DFT results

[HSE06-D3(BJ)//r²SCAN+rVV10] amorphous Al2O3 surface bearing 7.2 OH groups per nm², reaction SiH3Cl → SiH3* + Cl* (with one of the surface's OH pulled off it and onto the Si in the product's settled form, so that the unit has no bond to the surface), 1.11 nm² supercell (remark: not checked against measurements; a product has no bond to the surface, and might desorb; one patch of a glass that a learned potential made; the slab has a lower form): E(adsorbed products) − E(separated reactants), with the surface annealed = -1.11 eV
[optB88-vdW//r²SCAN+rVV10] clean Co(0001) surface, reaction HfCpCl3 → Hf(C5H5)Cl2* + Cl* (HfCpCl3 = trichloro(cyclopentadienyl)hafnium), 0.84 nm² supercell (remark: not checked against measurements): ΔEr for forming the adsorbed products from the non-interacting reactants = -1.96 eV